Simulation summary

- KBaBi2O6 (space group Fm-3m): DFT (r2SCAN) transparency bandwidth above the lowest plasmon energy 0.36 eV, hyperbolic bandwidth 0.00 eV, C* value in CIELAB colour space 10, L* colour parameter 35, a* -7, CIELAB yellow-blue coordinate b* -7
- Mn2FeC (10-3) surface (space group P21/c): DFT (r2SCAN) work function 4.35 eV
- MgGaSbSe (space group Pmn21): r2SCAN+rVV10 crystallographic density Dx 4.44 g cm⁻³, energy relative to the most stable decomposition products 106 meV atom⁻¹, cohesive energy Ec 3.32 eV atom⁻¹
- Na9RhSi6O18 (space group Pc): r2SCAN+rVV10 cell volume per atom 11.3 Å³/atom
- HeB12 (space group R-3m): DFT (r2SCAN) net spin moment 0.00 μB per atom
- AgScV2Te4 (space group P21/m): DFT (r2SCAN) calculated energy gap 1.03 eV
- HfNbC2 (space group R-3m), (10-14) surface: DFT (r2SCAN) work function 3.57 eV
- tetragonal perovskite RbTaO3 (space group P4mm): DFT (r2SCAN) modulus of rigidity 95 GPa, modulus of elasticity 232 GPa